Simulation summary

[r2SCAN meta-GGA] V_O with added N near the a-SiO₂/a-InGaZnO₄ interface, 1.3 Å into the amorphous InGaZnO4 from interface 1 (remark: one site in one model; shallow levels aren't counted; the passivant doesn't stay bonded at the defect; includes a wider rearrangement of the stack): stable charge with the Fermi level at the VBM of amorphous InGaZnO4 = 4 e, stable charge with the Fermi level at the CBM of amorphous InGaZnO4 = -1 e